DFT results

| compound | space group | system | method | largest principal refractive index in the long-wavelength limit | Wemple–DiDomenico oscillator energy [eV] |
|---|---|---|---|---|---|
| LiInS2 | R-3m | - | r2SCAN with the gap of HSE06, with independent particles | 2.47 | 6.4 |
| beryllium diboride | F-43m | gap: HSE06 | r2SCAN with the gap of HSE06, with independent particles | 3.52 | 3.9 |
| SnGe2O6 | P4_2/mnm | - | r2SCAN with the gap of HSE06, with independent particles | 1.98 | 10.9 |
| Ba2HfTiO6 | Fm-3m | - | r2SCAN with the gap of HSE06, with independent particles | 2.14 | 8.3 |
| AgAlP2S6 | P-31c | - | r2SCAN with the gap of HSE06, with independent particles | 2.67 | 6.0 |
| WSe2 | P63/mmc | - | r2SCAN with the gap of HSE06, with independent particles | 3.71 | 4.0 |
| AlSiCN | P3m1 | - | r2SCAN with the gap of HSE06, with independent particles | 2.26 | 9.0 |
| CsGa2Al2Sb3Te2 | P-4m2 | - | r2SCAN+rVV10 with the gap of HSE06, with independent particles | 3.01 | 3.8 |